First-principles data

conversion of surface-bound cyclo[C(CHCH2)CHCHCHCHCH] to cyclo[C(CHCH)CHCHCHCHCH] by O adatoms, with OH* as co-product, on Mo(321) / r2SCAN+rVV10//rev-vdW-DF2 (remark: the same calculation in rev-vdW-DF2 missed its lab check) / activation barrier from the separately adsorbed reactants 1.48 eV
reaction Ru(cod)(CO)3* + O* → Ru(CO)3* + cyclo[CH(O)CH2CH2CHCHCH2CH2CH]* on Ru(0001), cod: 1,5-cyclooctadiene / r2SCAN+rVV10//rev-vdW-DF2 (remark: the same calculation in rev-vdW-DF2 missed its lab check; a ligand is bound by another atom than usual; the barrier may be too low, as DFT didn't follow the whole path; a much lower path may exist; only an estimate, as no saddle converged) / activation barrier from the separately adsorbed reactants 3.95 eV